Calculated properties

At the r2SCAN level, monoclinic AmAlBa2O5 (space group P2_1) shows an effective mass of holes in the b direction of 34 mₑ and an effective mass of holes at 13° to the a-axis of 42 mₑ. According to r²SCAN+rVV10, monoclinic NpSc2Ag2Se6 (space group C2/m) has a hole effective mass mh* at 5° from [001] of 0.57 mₑ, a hole eff. mass (5° from bc-plane normal) of 0.75 mₑ and an effective mass of holes in the b direction of 1.6 mₑ. At the r²SCAN+rVV10 level, orthorhombic K6Te2Se (space group Immm) shows a hole mass along the a-axis of 7.7 mₑ, a m*h,∥c of 25 mₑ and an effective mass of holes in the b direction of 37 mₑ. At the r2SCAN level, CaAlAsO (space group P63mc) shows a mh* (ab plane) of 0.47 mₑ and a m*h,∥c of 4.9 mₑ. At the r²SCAN+rVV10 level, BaMnBiF (space group P4/nmm) shows a mh* (ab plane) of 0.35 mₑ. According to r²SCAN+rVV10, tetragonal cesium thallium trichloride (CsTlCl3) (space group I4/m) has a mh* (ab plane) of 1.9 mₑ and a m*h,∥c of 0.31 mₑ. At the r²SCAN+rVV10 level, rhombohedral Bi2Ag3K3 (space group R-3m) shows a mh* (ab plane) of 1.2 mₑ and a m*h,∥c of 0.49 mₑ. At the r2SCAN level, tetragonal OsRb2CsO4 (space group I-4m2) shows a mh* (ab plane) of 27 mₑ and a m*h,∥c of 30 mₑ. According to r²SCAN+rVV10, KGdSiSe4 (space group P21) has an effective mass of holes in the b direction of 0.33 mₑ, a hole eff. mass (6° from bc-plane normal) of 4.6 mₑ and a hole effective mass mh* at 6° from [001] of 9.6 mₑ. According to r²SCAN+rVV10, tetragonal CdTlClF2 (space group P4mm) has a mh* (ab plane) of 0.61 mₑ. At the r2SCAN level, monoclinic barium trimolybdate (BaMo3O10) (space group P2_1/c) shows a hole effective mass mh* at 2° from [001] of 7.8 mₑ, an effective mass of holes in the b direction of 27 mₑ and a hole eff. mass (2° from bc-plane normal) of 35 mₑ. According to r²SCAN+rVV10, monoclinic AcCa2KSe4 (space group P2/m) has an effective mass of holes in the [101] direction of 0.49 mₑ, an effective mass of holes in the b direction of 1.4 mₑ and an effective mass of holes in the [10−1] direction of 1.7 mₑ. At the r2SCAN level, LuYO3 (space group C2) shows a hole effective mass mh* at 10° from [001] of 3.6 mₑ, an effective mass of holes in the b direction of 5.8 mₑ and a hole eff. mass (10° from bc-plane normal) of 6.0 mₑ. According to r²SCAN+rVV10, monoclinic magnesium tetrachloroaluminate (MgAl2Cl8) (space group C2/c) has an effective mass of holes at 4° to the a-axis of 5.2 mₑ, a m* of holes at 4° from the normal to (001) of 11 mₑ and an effective mass of holes in the b direction of 11 mₑ. At the r²SCAN+rVV10 level, monoclinic Mg3Te2Se (space group Cc) shows a m* of holes at 3° from the normal to (001) of 0.58 mₑ, an effective mass of holes at 3° to the a-axis of 1.9 mₑ and an effective mass of holes in the b direction of 3.9 mₑ. At the r2SCAN level, monoclinic MnMg5S6 (space group C2/m) shows an effective mass of holes in the [101] direction of 1.7 mₑ, an effective mass of holes in the b direction of 2.2 mₑ and an effective mass of holes in the [10−1] direction of 2.8 mₑ.